Computed values

compound & symmetry & system & functional & result \\
\hline
Cs$_2$Ta$_3$O$_5$Cl$_7$ & Amm2 & NSP calculation & rev-vdW-DF2 & E$_f$ -2.28 eV atom⁻¹ \\
CoGaAlO$_4$ & Imma & - & r2SCAN+U & maximum local moment m$_{max}$ 2.50 Bohr magnetons; net magnetization 0.00 T; FM stabilisation energy against the most favourable competing order -10 meV per magnetic atom \\
hexagonal yttrium oxysulphide & P-3m1 & - & r2SCAN+rVV10 & net magnetization 0.00 Bohr magnetons per atom \\
Fe$_2$VF$_6$ & C2/m & - & r2SCAN+U & D$_{calc}$ 4.22 g/cm³ \\